First-principles data

r2SCAN gives the S_N–S_N center in wurtzite aluminium nitride (charge 0, atom: S with 4 Al at 2.20 to 2.42 Å, part of the defect) a ground-state Bader charge of S of -1.67 e. r2SCAN on r2SCAN+rVV10 geometries predicts that a surface S atom (bonded to H and 3 Zn; donating an H bond to Br; 0.2 Å below the adsorbate-free surface's top heavy atom) beside reacted HBr (split into Br (on Zn) and H (on S)) on bare zinc-blende ZnS(110) (coverage 0.82 per nm²) (remark: other products may be lower) has a ground-state Bader charge of S of -0.71 e and a final-state Bader charge of S, including the core-hole charge of -0.48 e.